Simulation summary

crystal	symmetry	case	functional	result
Y4Cd3F18	I-43m, #217	-	GGA-PBEsol	calculated band gap 4.44 eV
NiAg4Sn4	P-6m2, #187	(10-12) surface plane, no spin	r²SCAN	γ_surf 0.76 J m⁻²
B1 magnesium sulphide	-	point defect N(S)	the study of a defect (r2SCAN, against HSE06's band edges)	defect formation enthalpy at mid-gap EF under the growth conditions most favourable to the defect 1.08 eV
In32Sb2Te15S31	Pmm2, #25	-	HSEsol	enthalpy of formation -0.54 eV/atom